Compound & Space group & Method & Computed band-gap energy [eV] \\
\hline
La2ScTiS6 & P21/c & r2SCAN meta-GGA & 0.51 \\
AuGa4Se7 & Pmn21 & HSE06 hybrid DFT & 0.00 \\
BiY$_2$K$_3$O$_6$ & C2/m, no. 12 & HSE06 hybrid DFT & 4.26 \\
TlYbS2 & R-3m & HSE06 hybrid DFT & 1.11 \\
AlPd$_3$La$_2$Ge$_4$ & P$\bar{4}$m2, no. 115 & r2SCAN meta-GGA & 0.00 \\
Ag$_2$RbPS$_4$ & I$\bar{4}$2m, no. 121 & HSE06 hybrid DFT & 2.29 \\
InPtTi & P$\bar{6}$2m, no. 189 & r2SCAN meta-GGA & 0.00 \\
TiZnBi$_2$O$_6$ & P4mm, no. 99 & r2SCAN meta-GGA & 1.93 \\
NbWMn4 & F-43m & r2SCAN meta-GGA & 0.00 \\
ZrBr$_2$Cl$_6$ & C2/c, no. 15 & r²SCAN+rVV10 & 2.42 \\
Bi$_2$TlLi$_4$K & P4/mmm, no. 123 & HSE06 hybrid DFT & 0.24 \\
Ni2InSnO6 & R3 & r²SCAN+U & 0.00 \\
FeBiCa$_2$O$_6$ & C2/m, no. 12 & HSE06 hybrid DFT & 2.13 \\
Mo$_5$Fe$_4$NaO$_{20}$ & P$\bar{1}$, no. 2 & HSE06 hybrid DFT & 1.11 \\
NiSeO4·H2O & C2/c & HSE06 hybrid DFT & 5.08 \\
MoCr$_2$O$_8$ & Cmm2, no. 35 & HSE06 hybrid DFT & 2.57 \\